Computed values

Ga4As2O9 in Pbam by r²SCAN => volumetric mass density 5.15 g/cm³, energy above the convex hull of competing phases 11 meV/atom, cohesive energy of the solid 4.65 eV atom⁻¹
RbSiF5 in P212121 by r2SCAN+rVV10 => volumetric mass density 3.53 g/cm³, energy above the convex hull of competing phases 1 meV/atom, cohesive energy of the solid 4.88 eV atom⁻¹
MnNb3O4 in Pm-3n by r²SCAN => volumetric mass density 6.75 g/cm³, energy above the convex hull of competing phases 98 meV/atom, cohesive energy of the solid 6.32 eV atom⁻¹, DOS at EF 0.22 per eV per atom
Na7TlCl8 in Fm-3m by r2SCAN+rVV10 => volumetric mass density 2.90 g/cm³, energy above the convex hull of competing phases 35 meV/atom, cohesive energy of the solid 3.29 eV atom⁻¹
Pd2Pt2Cu in R-3m by r²SCAN => volumetric mass density 15.30 g/cm³, cohesive energy of the solid 4.74 eV atom⁻¹, DOS at EF 1.129 per eV per atom
GdGa18B5N24 in P1 by r²SCAN => volumetric mass density 5.81 g/cm³, energy above the convex hull of competing phases 211 meV/atom, cohesive energy of the solid 4.83 eV atom⁻¹
BaTiN2 in P21/c by r2SCAN+rVV10 => volumetric mass density 4.99 g/cm³, energy above the convex hull of competing phases 33 meV/atom, cohesive energy of the solid 5.75 eV atom⁻¹
Zr5CN4 in R-3m by GGA-PBEsol => volumetric mass density 7.27 g/cm³, energy above the convex hull of competing phases 16 meV/atom, DOS at EF 0.19 per eV per atom
Li2Ba6NF11 in P-3m1 by r²SCAN => volumetric mass density 4.60 g/cm³, energy above the convex hull of competing phases 123 meV/atom, cohesive energy of the solid 4.91 eV atom⁻¹
TlCa5Co2(SeO3)8 in P2/c by r2SCAN+U => volumetric mass density 3.89 g/cm³, energy above the convex hull of competing phases 21 meV/atom
Rh3GaAs in P4/nmm by r²SCAN => volumetric mass density 10.20 g/cm³, energy above the convex hull of competing phases 41 meV/atom, cohesive energy of the solid 4.96 eV atom⁻¹, DOS at EF 0.27 per eV per atom
Mg4V4SiP15O48 in P1 by r2SCAN+U => volumetric mass density 3.00 g/cm³, energy above the convex hull of competing phases 19 meV/atom, DOS at EF 0.18 per eV per atom